In the lab, PtS2 (P-3m1) at ambient pressure shows a band gap of 0.95 eV. With QSGW, we obtain for 1T-PtS2 (P-3m1) (at 1.5 GPa) a theoretical E_gap of 0.75 eV. With TM, we obtain for Sr2PbS4 (P21/m) a theoretical E_gap of 1.19 eV. With PBEsol0, we obtain for trigonal Ir1 K1 S2 (P-3m1, no. 164) (with the lattice vectors of KIrSe2) a theoretical E_gap of 2.90 eV. In experiments on ZrGe (Pnma) at ambient pressure, the band gap is 0 eV (metallic, no gap). Calculations on ZrGe (Cm) (at 3 GPa) with LDA yield a theoretical E_gap of 0.00 eV.